compound & space group & theory & result & lab value \\
\hline
CdHg₄S₄Se & P1 & Stillinger-Weber (force field) & isotropic shear modulus μ (Hill approximation) 25.78 GPa; Young's modulus E in the Hill approximation 68.16 GPa; highest zone-center phonon frequency of the computed cell 353.4 cm-1; mixing energy relative to CdHg₄Se₅ and CdHg₄S₅ in the I4̄ structure 1.567 meV/atom; Hill-averaged Poisson ratio 0.322; longitudinal wave speed cL in a polycrystal 3.673 km/s & - \\
Cu₂Ta₃V & Amm2 & PET-OMAD-S (machine-learned potential) & isotropic shear modulus μ (Hill approximation) 47.00 GPa; Young's modulus E in the Hill approximation 129.5 GPa; highest zone-center phonon frequency of the computed cell 246.3 cm-1; Hill-averaged Poisson ratio 0.377; longitudinal wave speed cL in a polycrystal 4.218 km/s; isotropic aggregate VS 1.872 km/s & - \\
diamond (carbon) & - & GFN1-xTB (tight binding) & isotropic shear modulus μ (Hill approximation) 508.3 GPa; Young's modulus E in the Hill approximation 1156 GPa; elastic stiffness c11 1068 GPa; elastic stiffness c12 261.2 GPa; elastic stiffness c44 593.3 GPa; Hill-averaged Poisson ratio 0.137 & shear modulus 530 GPa (diamond), Young's modulus 1141 GPa (diamond), C11 1100 GPa (diamond, single crystal, adiabatic), C12 124 GPa (diamond, single crystal, 298 K, adiabatic), C44 577.4 GPa (diamond, single crystal, Brillouin scattering), Poisson's ratio 0.07 (diamond, indenter) \\
CuNi2In & Cmcm & SevenNet-l3i5 (machine-learned potential) & isotropic shear modulus μ (Hill approximation) 37.85 GPa; Young's modulus E in the Hill approximation 104.2 GPa; highest zone-center phonon frequency of the computed cell 242.1 cm-1; mixing energy relative to Cu₃In and Ni₃In in the P63/mmc structure -19.05 meV/atom; Hill-averaged Poisson ratio 0.376; longitudinal wave speed cL in a polycrystal 4.553 km/s & - \\
Hg₂MgSeTe₃Zn & Pmm2 & GAM & isotropic shear modulus μ (Hill approximation) 14.22 GPa; Young's modulus E in the Hill approximation 37.01 GPa; highest zone-center phonon frequency of the computed cell 229.8 cm-1; mixing energy relative to MgZn₃SeTe₃ and MgHg₃SeTe₃ in the Pmm2 structure 7.391 meV/atom; Hill-averaged Poisson ratio 0.302; longitudinal wave speed cL in a polycrystal 2.951 km/s & - \\
N₂VY & P6₃/mmc & MACE-MPA-0 (machine-learned potential) & isotropic shear modulus μ (Hill approximation) 68.89 GPa; Young's modulus E in the Hill approximation 181.3 GPa; elastic stiffness c11 254.3 GPa; elastic stiffness c12 81.55 GPa; elastic stiffness c13 103.2 GPa; elastic stiffness c33 446.4 GPa & - \\
Al₁₁Cu & C2/m & SevenNet-l3i5 (machine-learned potential) & isotropic shear modulus μ (Hill approximation) 18.06 GPa; Young's modulus E in the Hill approximation 50.11 GPa; Hill-averaged Poisson ratio 0.387; longitudinal wave speed cL in a polycrystal 5.620 km/s; isotropic aggregate VS 2.409 km/s; elastic-constant Debye temperature TD 321.5 K & - \\
Cd3ZnSe4 & I-42m & PBEsol & isotropic shear modulus μ (Hill approximation) 18.24 GPa; Young's modulus E in the Hill approximation 49.36 GPa; elastic stiffness c11 70.35 GPa; elastic stiffness c12 48.76 GPa; elastic stiffness c13 48.75 GPa; elastic stiffness c33 69.86 GPa & - \\
AgAuIn₂Ni & P3m1 & MACE-MPA-0 (machine-learned potential) & isotropic shear modulus μ (Hill approximation) 20.34 GPa; Young's modulus E in the Hill approximation 56.03 GPa; elastic stiffness c11 105.1 GPa; elastic stiffness c12 71.96 GPa; elastic stiffness c13 49.30 GPa; elastic stiffness c33 132.9 GPa & - \\
IrMgZn₂ & I4̄m2 & PET-MAD-S 1.6 (machine-learned potential) & isotropic shear modulus μ (Hill approximation) 58.29 GPa; Young's modulus E in the Hill approximation 151.2 GPa; elastic stiffness c11 166.4 GPa; elastic stiffness c12 111.2 GPa; elastic stiffness c13 97.16 GPa; elastic stiffness c33 174.4 GPa & - \\
AuMoTi₂ & Fm3̄m & EAM (force field) & isotropic shear modulus μ (Hill approximation) 35.85 GPa; Young's modulus E in the Hill approximation 99.45 GPa; elastic stiffness c11 162.6 GPa; elastic stiffness c12 138.6 GPa; elastic stiffness c44 71.64 GPa; Hill-averaged Poisson ratio 0.387 & - \\
AlS₃Si & P3̄1m & PET-OMAD-S+D3(BJ) (machine-learned potential) & isotropic shear modulus μ (Hill approximation) 27.06 GPa; Young's modulus E in the Hill approximation 67.40 GPa; elastic stiffness c11 179.0 GPa; elastic stiffness c12 49.75 GPa; elastic stiffness c13 -16.72 GPa; elastic stiffness c33 73.40 GPa & - \\
Ti3Ni2Pt2Bi4 & C2 & SevenNet-0+D3(BJ) (machine-learned potential) & isotropic shear modulus μ (Hill approximation) 21.14 GPa; Young's modulus E in the Hill approximation 59.30 GPa; highest zone-center phonon frequency of the computed cell 245.9 cm-1; mixing energy relative to Ti₃Pt₄Bi₄ and Ti₃Ni₄Bi₄ in the I4̄2m structure -3.458 meV/atom; Hill-averaged Poisson ratio 0.403; longitudinal wave speed cL in a polycrystal 3.468 km/s & - \\
KRbSe₅ & Cm & PET-OMat-S (machine-learned potential) & isotropic shear modulus μ (Hill approximation) 6.89 GPa; Young's modulus E in the Hill approximation 17.57 GPa; Hill-averaged Poisson ratio 0.275; longitudinal wave speed cL in a polycrystal 2.386 km/s; isotropic aggregate VS 1.329 km/s; elastic-constant Debye temperature TD 139.3 K & - \\
CdS₂TeZn₂ & P3m1 & SevenNet-l3i5 (machine-learned potential) & isotropic shear modulus μ (Hill approximation) 17.31 GPa; Young's modulus E in the Hill approximation 46.73 GPa; elastic stiffness c11 77.81 GPa; elastic stiffness c12 40.26 GPa; elastic stiffness c13 35.91 GPa; elastic stiffness c33 87.93 GPa & - \\
perovskite rubidium copper trifluoride & I4/mcm & HSE06 & isotropic shear modulus μ (Hill approximation) 22.91 GPa; Young's modulus E in the Hill approximation 56.50 GPa; elastic stiffness c11 51.68 GPa; elastic stiffness c12 10.96 GPa; elastic stiffness c13 24.02 GPa; elastic stiffness c33 136.0 GPa & - \\
K₂MgS₂Se₂Zr & P2/m & PET-MAD-S 1.6 (machine-learned potential) & isotropic shear modulus μ (Hill approximation) 29.02 GPa; Young's modulus E in the Hill approximation 72.19 GPa; highest zone-center phonon frequency of the computed cell 297.2 cm-1; mixing energy relative to K₂MgZrS₄ and K₂MgZrSe₄ in the P2/m structure 2.909 meV/atom; Hill-averaged Poisson ratio 0.244; longitudinal wave speed cL in a polycrystal 4.942 km/s & - \\
Br₆CaHf & Pmma & SevenNet-0+D3(BJ) (machine-learned potential) & isotropic shear modulus μ (Hill approximation) 10.34 GPa; Young's modulus E in the Hill approximation 27.15 GPa; highest zone-center phonon frequency of the computed cell 220.4 cm-1; Hill-averaged Poisson ratio 0.313 & - \\
ScAlN2 & P-4m2 & HSE06 & isotropic shear modulus μ (Hill approximation) 66.31 GPa; Young's modulus E in the Hill approximation 176.7 GPa; mixing energy relative to AlN and ScN in the F4̄3m structure 111.4 meV/atom; Hill-averaged Poisson ratio 0.332; longitudinal wave speed cL in a polycrystal 8.850 km/s; isotropic aggregate VS 4.438 km/s & - \\
Ge₂NiTa₃Zr₃ & P6̄2m & PET-OMat-S (machine-learned potential) & isotropic shear modulus μ (Hill approximation) 71.41 GPa; Young's modulus E in the Hill approximation 185.6 GPa; elastic stiffness c11 254.0 GPa; elastic stiffness c12 99.88 GPa; elastic stiffness c13 114.1 GPa; elastic stiffness c33 225.2 GPa & - \\
Al₄Cl₄SSe₃ & P3m1 & HSE06+D3 & isotropic shear modulus μ (Hill approximation) 10.77 GPa; Young's modulus E in the Hill approximation 27.39 GPa; elastic stiffness c11 78.34 GPa; elastic stiffness c12 22.45 GPa; elastic stiffness c13 3.12 GPa; elastic stiffness c33 17.62 GPa & - \\
GaScY & P4/nmm & PET-MAD-S 1.6 (machine-learned potential) & isotropic shear modulus μ (Hill approximation) 37.83 GPa; Young's modulus E in the Hill approximation 96.02 GPa; elastic stiffness c11 109.4 GPa; elastic stiffness c12 49.76 GPa; elastic stiffness c13 49.34 GPa; elastic stiffness c33 107.6 GPa & - \\
Cu₅Ni₂Pt₇W₂ & I4̄2m & MACE-MPA-0 (machine-learned potential) & isotropic shear modulus μ (Hill approximation) 76.10 GPa; Young's modulus E in the Hill approximation 205.1 GPa; highest zone-center phonon frequency of the computed cell 218.8 cm-1; mixing energy relative to WPt₆Ni and WCu₆Ni in the P4/mmm structure -75.44 meV/atom; Hill-averaged Poisson ratio 0.347; longitudinal wave speed cL in a polycrystal 4.488 km/s & - \\
Cd₄HgSeTe₄ & Imm2 & PBEsol & isotropic shear modulus μ (Hill approximation) 14.16 GPa; Young's modulus E in the Hill approximation 38.28 GPa; Hill-averaged Poisson ratio 0.351; longitudinal wave speed cL in a polycrystal 3.146 km/s; isotropic aggregate VS 1.507 km/s; elastic-constant Debye temperature TD 157.3 K & - \\